Formula; Symmetry; System; Theory; Remark; Result
TaPtAl; F-43m; -; SCAN; doubtful: it includes the strain energy of another functional's geometry; ΔHf -0.97 eV per atom
BaCa2MgSi2O8; #147; -; r2SCAN meta-GGA; without LO-TO splitting; ω_max(Γ) 1006 cm^-1
ZrIrZnIn; #216; +1% strain applied along the [110] axis; DFT (PBEsol); -; lowest q = 0 optical phonon frequency ν_opt (minus sign if imaginary) 98.79 cm^-1
ordered ZnSn0.5Si0.5O3; #146; -; r2SCAN meta-GGA; -; "lowest q = 0 optical phonon frequency ν_opt (minus sign if imaginary) 111.1 cm^-1; mean clamped-ion dielectric constant 4.037; directionally averaged long-wavelength refractive index 2.009; extraordinary minus ordinary refractive index -0.033"